Computed values

| compound | space group | case | functional | calculated band-gap energy [eV] |
|---|---|---|---|---|
| Nb2WMo8(001) surface | C2/m | film thickness 20.4 Å | SG4 | 0.00 |
| Sc5SiSe4 | I4/m | (100) surface, 8.6 Å film | HSE06 | 0.00 |